First-principles data

Formula, Symmetry, Case, Theory, Vacuum work function [eV], experimental value
Zr4GaC2, Cmcm, (130) surface, r2SCAN meta-GGA, 3.72, -
L12 YPd3 (110) surface, -, -, r2SCAN meta-GGA, 4.02, -
Fe1 Mn6 Rh1 (100) surface, "P4/mmm, #123", -, r2SCAN meta-GGA, 4.07, -
Be4 Ru1 (121) surface, "I4/m, #87", -, r2SCAN meta-GGA, 5.06, -
Mn3 Pt5 (221) surface, "Cmmm, #65", -, r2SCAN meta-GGA, 4.95, -
S1 Sb3 Zr5 (11-22) surface, "P63/mcm, #193", -, DFT (PBEsol), 3.82, -
Ca2 In2 La2 N1 (100) surface, "I41/amd, #141", -, r2SCAN meta-GGA, 2.98, -
Hf3 N4 Y1 (201) surface, "C2/m, #12", -, r2SCAN meta-GGA, 3.15, -
mu-phase Ta7Fe6 (11-20) surface, -, -, r2SCAN meta-GGA, 4.30, -
ordered Mg2In2.5Al0.5 (121) surface, "P4/m, #83", -, r2SCAN meta-GGA, 3.83, -
Cr5 Se8 Zn1 (100) surface, "C2/m, #12", -, r2SCAN meta-GGA, 5.54, -
B1 Ir6 Sc2 (110) surface, "Fm-3m, #225", -, r2SCAN meta-GGA, 4.49, -
Ni5 Os2 (010) surface, "C2/c, #15", NSP calculation, r2SCAN meta-GGA, 5.19, -
Os1 Si1 Zr1 (112) surface, "Pnma, #62", -, r2SCAN meta-GGA, 4.27, -
Ag2 P1 Pd6 (111) surface, "Fm-3m, #225", -, r2SCAN meta-GGA, 4.75, -
tungsten (W), "Im-3m, #229", (310) face, r2SCAN meta-GGA, 4.07, "work function = 4.5 eV ((310) face, cold field emitter)"
Bi3 Ga3 Y10 (10-12) surface, "P-62m, #189", -, r2SCAN meta-GGA, 3.47, -
C4 Ca1 Cr4 (310) surface, "I4/m, #87", -, r2SCAN meta-GGA, 4.04, -
Hg1 Tl6 (21-31) surface, "R-3, #148", -, r2SCAN meta-GGA, 3.54, -
Bi1 In1 Ti6 (221) surface, "Pm-3, #200", -, r2SCAN meta-GGA, 3.79, -
Hf2 N1 Zn1 Zr1 (130) surface, "Cmcm, #63", -, r2SCAN meta-GGA, 3.84, -
γ-ZrH, P42/mmc, (101) surface, r2SCAN meta-GGA, 3.91, -
Al3 Sc7 (121) surface, "Immm, #71", -, DFT (PBEsol), 3.73, -
C2 Co1 Ta4 (130) surface, "Cmcm, #63", NSP calculation, r2SCAN meta-GGA, 4.43, -
titanium silicocarbide MAX phase (10-12) surface, -, -, r2SCAN+rVV10, 3.59, Ti3SiC2 (P63/mmc): work function = 5.07 eV
Os1 Ta1 Zr1 (013) surface, "Imma, #74", -, r2SCAN meta-GGA, 4.02, -
Au1 Nb3 Zn1 (210) surface, "P213, #198", -, r2SCAN meta-GGA, 3.93, -
Al1 Pd6 Y12 (321) surface, "Im-3, #204", -, r2SCAN meta-GGA, 3.26, -
Ca2Pd2Sn, C2/c, (100) surface, r2SCAN meta-GGA, 3.01, -
Ga1 In1 Te1 (001) surface, "Imma, #74", -, r2SCAN meta-GGA, 3.99, -
Bi10 Se3 (0001) surface, "R-3m, #166", -, r2SCAN+rVV10, 4.16, -
N1 O1 Ti6 (2-1-12) surface, "P-31c, #163", -, r2SCAN meta-GGA, 4.02, -